Calculated properties

compound & case & functional & remark & result \\
\hline
Co:Hf0.5Zr0.5O2 in the antipolar Pbca phase, 9.38 cation% Co, with compensating V_O on 4.69% of O sites & stress-free, one quasi-random Zr15Hf14Co3O61 cell & PBEsol & not checked against measurements & shortest edge of the pseudocubic cell 5.021 Å; middle edge of the pseudocubic cell 5.093 Å; longest edge of the pseudocubic cell 5.178 Å \\
surface-fluorinated rutile-type SnO2(110) with an areal F density of 9.3 nm⁻² & reaction Sn* + 4 F* + 2 Hacac(g) → Sn vacancy + SnF2(acac)2(g) + 2 HF(g) at a top Sn atom (originally bonded to 5 O and 1 F), 1.29 nm² cell & ωB97M-V//r2SCAN+rVV10 & r2SCAN+rVV10 missed its lab check on which materials etch; sensitive to the slab's thickness & overall reaction energy per atom removed 4.92 eV \\
amorphous In-Ga-Zn oxide (In:Ga:Zn = 4:1:1) & In atom (bonded to 5 O and 1 H; to 6 O without the defect; 2.32 Å from the defect) at an O vacancy holding one H (charge +1; as H on metal; the missing O was bonded to 2 In and 2 Ga; nearest metals Ga at 1.8 Å, Ga at 2.0 Å, In at 2.3 Å, In at 2.4 Å and Ga at 3.4 Å) & LAK on r2SCAN geometries & such values missed their lab check, which had only other elements; a learned potential made the glass & quadrupole coupling C_Q of ¹¹⁵In 126 MHz \\
ZnO & zinc-site manganese, charge +1, spin 2, about Cs symmetry, nucleus: O with 1 Mn at 1.90 Å and 3 Zn at 2.02 to 2.07 Å, 1.9 Å from the atom with the most spin & HSE06 & - & isotropic ¹⁷O hyperfine coupling a -5.87 MHz; axial ¹⁷O hyperfine coupling b (A∥ = a + 2b) 2.66 MHz; quadrupole coupling eQVzz/h of ¹⁷O -2.05 MHz; field-gradient asymmetry η 0.18; net spin on the atom (in its Voronoi cell) 0.042 electrons; net s spin on the atom (in its PAW sphere) 0.002 electrons \\
Si & pair made of an indium substitutional and a vacancy, net spin 0 μB at charge +1 and 1 μB at charge 0 & HSE06 & it has rearranged away from the named sites; such values missed their lab check & emission width at 0 K (electron capture at charge +1) 0.06 eV; emission width at 0 K (hole capture at charge 0) 0.07 eV \\
gaseous NbF2 & name: niobium difluoride & PBE0-D3(BJ)//ωB97X-D3(BJ) & not checked against measurements & vertical ionization energy 8.29 eV; adiabatic ionization energy 8.12 eV; vertical electron affinity 0.80 eV; adiabatic electron affinity 0.82 eV; anion vertical detachment energy 0.88 eV \\
2H-WSe2 & nitrogen interstitial & r2SCAN+rVV10 & - & Bader charge of the N atom (defect charge +1) -1.34 e; Bader charge of the N atom (defect charge 0) -1.36 e; Bader charge of the N atom (defect charge -1) -1.35 e \\
amorphous InGaZnO4 (a-InGaZnO4) & H atom (of a hydroxyl; nearest O at 0.989 and 1.69 Å; its O has Zn at 2.02 Å (which has 5 O), Zn at 2.14 Å (4 O), In at 2.40 Å (6 O)) at interstitial H (charge -1; as a hydroxyl; nearest metals Zn at 2.4 Å, Zn at 2.4 Å, Zn at 2.5 Å, In at 2.7 Å and Ga at 2.8 Å) & r2SCAN & such values missed their lab check, which had only other elements; a learned potential made the glass; metals trap two of the electrons, and in HSE06 such forms are almost never as stable as charge +1; includes a lasting rearrangement of the glass & quadrupole coupling C_Q of ²H 0.218 MHz; field-gradient asymmetry η 0.04 \\
gas-phase ion-pair formation e⁻ + Ru(MeCp)(dmpd) → Ru(dmpd)⁺ + MeCp⁻ + e⁻ & dmpd: 2,4-dimethylpentadienyl & B2GP-PLYP-D3(BJ)//ωB97X-D3(BJ) & not checked against measurements & thermochemical threshold energy at 0 K 9.54 eV \\
gas-phase reaction Al(CH3)3 + Si(NH2)4 → Al(NHSi(NH2)3)(CH3)2 + CH4 & second reactant: a molecular model of an amino group; surface modeled: silicon nitride & ωB97M-V//ωB97X-D3(BJ) & not checked against measurements; the new group bends back onto the metal, which a surface may not allow & reaction enthalpy at 298 K -157.8 kJ/mol; Gibbs energy of reaction at 100 °C and 1 bar -145.8 kJ/mol; Gibbs energy of reaction at 200 °C and 1 bar -142.5 kJ/mol; Gibbs energy of reaction at 300 °C and 1 bar -139.1 kJ/mol; Gibbs energy of reaction at 400 °C and 1 bar -135.7 kJ/mol \\
SiH3(NMe2) adsorbed on fluorinated bixbyite Y2O3(111), with 3.1 bridging F per nm² & coverage 0.52 per nm², intact & r2SCAN+rVV10 & - & deformation energy of the surface 0.58 eV; deformation energy of the adsorbate 2.02 eV; interaction energy of the deformed adsorbate and surface -4.08 eV; nonlocal dispersion term of the adsorption energy -0.43 eV \\
the gas-phase reaction InMe2(NiPr2) → InHMe2 + iPrN=CMe2 & - & PBE0-D3(BJ) & - & magnitude of the transition state's imaginary frequency 754 cm-1; C-H distance in the transition state (breaking bond) 1.637 Å; In-N distance in the transition state (breaking bond) 2.291 Å; In-H distance in the transition state (forming bond) 1.898 Å \\